Calculations on P_Te in Co2CuTe4 (I4_1/amd) (1 in 16) with vdW-DF-cx yield an electronic DOS in a window of about ±0.4 eV centered on the Fermi energy of 0.486 states/eV per atom. Calculations on Au2MgCaBa (I-4m2) with AM05 yield an electronic DOS in a window of about ±0.4 eV centered on the Fermi energy of 0.623 states/eV per atom. Calculations on In8Mg4Ba (C2/m) with MS1 yield an electronic DOS in a window of about ±0.4 eV centered on the Fermi energy of 0.388 states/eV per atom. Calculations on a Cu3Au-type Pt3Mg(111) slab (11.3 Å film) with SCAN+rVV10 yield an electron work function of 5.05 eV. With r2SCAN meta-GGA, we obtain for ScKSeS (C2/m) an average bond length from Se to its 3 closest atoms of 2.723 angstrom. Calculations on a neutral S-on-P antisite in RbPS3 (Immm) (40-atom cell) with DFT (PBEsol) yield a net μ_spin per cell of 1 Bohr magnetons and a maximum local spin moment of 0.182 Bohr magnetons. With HSE12s, we obtain for Ni8Ca (I4/mmm) a maximum local spin moment of 0.913 Bohr magnetons. With DFT-LDA, we obtain for neutral V_Sb (next to 8 Cs and 3 Rb) in KRbCs4Sb2 (P-6m2) (32-atom cell, from the pure elements) (remark: doubtful: it includes the strain energy of another functional's geometry) a defect formation energy of 2.96 eV. Calculations on a neutral C vacancy (site 2 of 2) in Hf6C3N2O (P-1) (36-atom cell) with r2SCAN meta-GGA yield an electronic DOS in a window of about ±0.4 eV centered on the Fermi energy of 0.271 states/eV per atom. With HSE06 hybrid DFT, we obtain for Sr4PoS3 (Pm-3m) a formation energy per atom of -2.05 eV per atom. Calculations on neutral H_i in IrRuMoO6 (P3m1) (36-atom cell) with MS-PBEl yield an electronic DOS in a window of about ±0.4 eV centered on the Fermi energy of 0.221 states/eV per atom, a spin polarization around the Fermi energy of -0.63 %, a net μ_spin per cell of 7.801 Bohr magnetons and a maximum local spin moment of 1.738 Bohr magnetons. With SOGGA, we obtain for Sc_Ti in In3Ir2Ti3 (P-62m) (1 in 9) (remark: doubtful: it includes the strain energy of another functional's geometry) a substitution energy E_sub of -0.28 eV.